Simulation summary

Crystal, Case, Method, Carbon-13 contact hyperfine coupling [MHz], Anisotropic ¹³C HFC A_aniso (A∥ = A_iso + 2A_aniso) [MHz], Spin density integrated over the atom's Voronoi cell [electrons]
cubic diamond (carbon), "defect pair of substitutional O and substitutional Ge, charge +1, spin 1/2, about Cs symmetry, nucleus: C with 4 C at 1.53 to 1.54 Å, 3.7 Å from the atom with the most spin, mean of 2 alike", DD-PBE0 on HSE06 geometries, 11.5, 1.53, 0.011